gaseous CF3CH=CF2, name: 1,1,3,3,3-pentafluoropropene by r2SCAN-D4//ωB97X-D3(BJ) (remark: this method's mean absolute error is over its lab check's limit) => vertical ionization energy 10.85 eV, adiabatic electron affinity 0.19 eV
gaseous Al(OAc), name: (acetato)aluminium by r2SCAN-D4//ωB97X-D3(BJ) (remark: not checked against measurements) => vertical ionization energy 7.97 eV, adiabatic ionization energy 7.63 eV
gaseous SeO2Cl2, name: dichlorodioxoselenium by r2SCAN-D4//ωB97X-D3(BJ) (remark: not checked against measurements) => vertical ionization energy 11.60 eV, adiabatic ionization energy 11.29 eV, vertical electron affinity 2.06 eV, anion vertical detachment energy 4.65 eV
gaseous BH(NMe2), name: (dimethylamido)hydridoboron by CCSD(T)//ωB97X-D3(BJ) (remark: not checked against measurements) => vertical ionization energy 7.52 eV, adiabatic ionization energy 6.37 eV
gaseous ReO2(OH), name: hydroxodioxorhenium by r2SCAN-D4//ωB97X-D3(BJ) (remark: not checked against measurements) => vertical ionization energy 9.42 eV, adiabatic ionization energy 9.22 eV, vertical electron affinity 1.12 eV, adiabatic electron affinity 1.76 eV, anion vertical detachment energy 2.21 eV
gaseous Al(MeCp)Me2, name: dimethyl(methylcyclopentadienyl)aluminium by ωB97M-V//ωB97X-D3(BJ) (remark: not checked against measurements) => vertical ionization energy 7.95 eV, adiabatic ionization energy 7.64 eV
gaseous Sb(CF3)2, name: bis(trifluoromethyl)antimony by r2SCAN-D4//ωB97X-D3(BJ) (remark: not checked against measurements) => vertical ionization energy 9.42 eV, adiabatic ionization energy (the cation is rearranged) 8.57 eV, vertical electron affinity 2.14 eV, adiabatic electron affinity 2.33 eV, anion vertical detachment energy 2.44 eV
gaseous IrF3(OH), name: trifluoro(hydroxo)iridium by PBE0-D3(BJ)//ωB97X-D3(BJ) (remark: not checked against measurements; includes a large, rough spin-orbit shift) => vertical ionization energy 11.39 eV